LAK on r2SCAN geometries predicts that an O atom (bonded to 3 In; 2.49 Å from the defect) at an O vacancy holding two H (charge 0; as two H on metals; the missing O was bonded to 3 In and 1 Ga; nearest metals Ga at 2.1 Å, In at 2.2 Å, In at 2.2 Å, In at 2.3 Å and In at 3.6 Å) in amorphous InGaO_x (In/Ga = 3/1) (remark: such values missed their lab check; a learned potential made the glass) has a C_Q(¹⁷O) of 4.10 MHz.

HSE06 on r2SCAN geometries gives an O atom (bonded to 1 In and 3 Zn; 3.26 Å from the defect) at an O vacancy (charge +2; the missing O was bonded to 4 In; nearest metals In at 2.2 Å, In at 2.3 Å, In at 2.4 Å, In at 2.8 Å and Zn at 3.2 Å) in amorphous InZnO_x (In/Zn = 1/1) (remark: such values missed their lab check; a learned potential made the glass; the sign means little, as η is near 1) a C_Q(¹⁷O) of -2.20 MHz.

HSE06 on r2SCAN geometries predicts that an O atom (bonded to 3 In and 1 Ga; to 3 In without the defect; 2.71 Å from the defect) at interstitial H (charge +1; as a hydroxyl; nearest metals Zn at 2.3 Å, Ga at 2.5 Å, Ga at 2.6 Å, In at 2.6 Å and In at 2.9 Å) in amorphous 2:1:3 indium-gallium-zinc oxide (remark: such values missed their lab check; a learned potential made the glass) has a C_Q(¹⁷O) of 1.76 MHz.

r2SCAN with semicore states gives an O atom (bonded to 1 In and 2 Ga at 1.84 to 2.12 Å) in amorphous 1:4:1 indium-gallium-zinc oxide (quenched structure 6, no defects) (remark: such values missed their lab check; a learned potential made the glass; the sign means little, as η is near 1) a C_Q(¹⁷O) of 4.58 MHz.

LAK on r2SCAN geometries predicts that an O atom (bonded to 2 Ga and 1 Zn; 2.66 Å from the defect) at an O vacancy with one H 2.2 Å away (charge -1; as H on metal; the missing O was bonded to 2 In and 1 Zn; the metals nearest to the vacant site are Zn at 1.7 Å, In at 2.0 Å, In at 2.4 Å, Zn at 2.9 Å and Ga at 3.5 Å) in amorphous 2:1:2 indium-gallium-zinc oxide (remark: such values missed their lab check; a learned potential made the glass; metals trap two of the electrons, and in HSE06 such forms are almost never as stable as charge +1) has a C_Q(¹⁷O) of 5.67 MHz.

r2SCAN meta-GGA predicts that an O atom (bonded to 1 In and 3 Zn; 2.92 Å from the defect) at an O vacancy holding two H (charge 0; as two H on metals; the missing O was bonded to 2 In, 1 Ga and 1 Zn; nearest metals Zn at 2.1 Å, In at 2.2 Å, Ga at 2.3 Å, In at 2.4 Å and In at 3.3 Å) in amorphous In-Ga-Zn oxide (In:Ga:Zn = 1:2:1) (remark: such values missed their lab check; a learned potential made the glass) has a C_Q(¹⁷O) of -1.88 MHz and a η (EFG) of 0.88.

LAK on r2SCAN geometries predicts that an O atom (bonded to 1 Ga and 2 Zn; 2.82 Å from the defect) at an O vacancy holding one H (charge -1; as H on metal; the missing O was bonded to 2 Ga and 2 Zn; nearest metals Ga at 1.7 Å, Zn at 2.1 Å, Ga at 2.3 Å, Zn at 2.4 Å and Zn at 2.8 Å) in amorphous GaZnO_x (Ga/Zn = 1/1) (remark: such values missed their lab check; a learned potential made the glass; it may ionize in a larger cell; metals trap two of the electrons) has a C_Q(¹⁷O) of 5.17 MHz.

r2SCAN meta-GGA predicts that an O atom (bonded to 4 Zn; 3.62 Å from the defect) at interstitial H (charge -1; as H on metal; nearest metals Ga at 1.7 Å, Zn at 1.7 Å, Ga at 2.6 Å, Zn at 2.9 Å and Zn at 3.3 Å) in amorphous Ga-Zn oxide (Ga:Zn = 1:2) (remark: such values missed their lab check; a learned potential made the glass; usually not the lowest form at this charge) has a C_Q(¹⁷O) of -2.46 MHz and a η (EFG) of 0.82.